Computed values

With r²SCAN+rVV10, we obtain for wurtzite GaN alloyed with Zn and W at 37.5% and 12.5% of the cation sites, respectively (0 GPa, Ga24Zn18W6N48 quasirandom supercell, single configuration) (remark: not checked against measurements) an a-axis lattice parameter of 3.245 Å and a c-axis length of 5.228 Å.

Calculations on wurtzite ZnO with Cd on 8.33% of the cation sites ((0001) film at -3% biaxial strain, one quasi-random Zn44Cd4O48 cell) with DFT-LDA (remark: not checked against measurements) yield an a-axis lattice parameter of 3.121 Å and a c-axis length of 5.353 Å.

With DFT-LDA, we obtain for polar orthorhombic (Pca21) ZrO2 with Sn on 6.25% of the cation sites ((111) film, 0% epitaxial strain, one Zr30Sn2O64 SQS supercell) (remark: not checked against measurements) an a-axis lattice parameter of 5.219 Å, a b of 5.011 Å and a c-axis length of 5.029 Å.

With DFT (PBEsol), we obtain for Al-doped layered hexagonal Zn0.67Mg0.33O with charge-compensating cation vacancies (Al on 12.5%, vacancies on 6.25% of cation sites), layers held flat (0 GPa, Zn23Mg16Al6O48 quasirandom supercell, single configuration) (remark: not checked against measurements) an a-axis lattice parameter of 3.423 Å and a c-axis length of 4.275 Å.

With DFT-LDA, we obtain for layered hexagonal (held flat) AlN with Be on 8.33% of the cation sites and Ge on 8.33% of the cation sites (stress-free, one quasi-random Al40Be4Ge4N48 cell) (remark: not checked against measurements) an a-axis lattice parameter of 3.238 Å and a c-axis length of 4.178 Å.

With DFT-LDA, we obtain for the zinc-blende phase of AlN in which zinc substitutes for 4.17% of the cations and oxygen for 4.17% of the anions (0 GPa, Al46Zn2N46O2 quasirandom supercell, single configuration) (remark: not checked against measurements) an a-axis lattice parameter of 4.348 Å.

Calculations on polar orthorhombic (Pca21) Hf0.75Zr0.25O2 with Ca on 3.12% of the cation sites and compensating vacancies on 1.56% of the O sites (stress-free, one quasi-random Hf23Zr8CaO63 cell) with DFT-LDA (remark: not checked against measurements) yield an a-axis lattice parameter of 5.193 Å, a b of 4.990 Å and a c-axis length of 5.025 Å.

With DFT (PBEsol), we obtain for Ca-Zr co-doped h-BN-like GaN (8.33% Ca, 8.33% Zr of cation sites), constrained to be planar (+2% biaxial strain relative to the wurtzite phase's (0001) plane, one Ga40Ca4Zr4N48 SQS cell) (remark: not checked against measurements) an a-axis lattice parameter of 3.335 Å and a c-axis length of 4.829 Å.

With DFT-LDA, we obtain for Be-Hf codoped zincblende GaN with 4.17% and 4.17% of the cations replaced, respectively (0 GPa, Ga44Be2Hf2N48 quasirandom supercell, single configuration) (remark: not checked against measurements) an a-axis lattice parameter of 4.456 Å.

Calculations on cation-codoped polar orthorhombic HfO2 containing Y (6.25% of cation sites) and Mo (3.12% of cation sites) (0 GPa, Hf29Y2MoO64 quasirandom supercell, single configuration) with DFT (PBEsol) (remark: not checked against measurements) yield an a-axis lattice parameter of 5.241 Å, a b of 5.033 Å and a c-axis length of 5.057 Å.

With hybrid DFT (HSE06), we obtain for ZrO2 (orthorhombic, Pca21, polar) with 3.12% of the anions replaced by N and 3.12% by Cl (no external stress, supercell composition Zr32O60N2Cl2) (remark: not checked against measurements) an a-axis lattice parameter of 5.301 Å, a b of 5.094 Å and a c-axis length of 5.114 Å.

With DFT (PBEsol), we obtain for rock salt Zn0.67Mg0.33O with Se on 8.33% of the anion sites (0 GPa, Zn32Mg16O44Se4 quasirandom supercell, single configuration) (remark: not checked against measurements) an a-axis lattice parameter of 4.381 Å.

With DFT-LDA, we obtain for perovskite BaTiO3 with 1 Ba replaced by Ca and 1 Ti by Hf in a supercell of 8 formula units (1 SQS cell, unstressed, sp. gr. R3m, apc ≤ bpc ≤ cpc) (remark: not checked against measurements) a cell length a of 3.961 Å, a lattice constant b of 3.961 Å, a cell length c of 3.961 Å, a V_cell/Z of 62.15 Å3, an average cation–anion–cation bond angle between linked octahedra of 173.3 ° and a maximum deviation of the cell angles from 90° of 0.2 °.

With DFT (PBEsol), we obtain for layered hexagonal AlN held planar, containing substitutional oxygen on 6.25% of anion sites compensated by vacancies on 2.08% of cation sites (clamped to the wurtzite phase's (0001) plane at -1% biaxial strain, Al47N45O3 cell) (remark: not checked against measurements) an a-axis lattice parameter of 3.083 Å and a c-axis length of 4.440 Å.

With r²SCAN+rVV10, we obtain for Sr4Sn3O10 (Ruddlesden-Popper) (P21/c, zero stress, ideal RP cell axes, a ≤ b) (remark: the Ruddlesden-Popper cell can't hold tilts that may lower it) a cell length a of 4.045 Å, a lattice constant b of 4.045 Å, a cell length c of 28.727 Å and a V_cell/Z of 235.02 Å3.

With r²SCAN+rVV10, we obtain for rocksalt Al0.67Sc0.33N co-doped with 2.08% Si on the cation sublattice and 2.08% C on the anion sublattice (0 GPa, Al31Sc16SiCN47 quasirandom supercell, single configuration) (remark: not checked against measurements) an a-axis lattice parameter of 4.214 Å.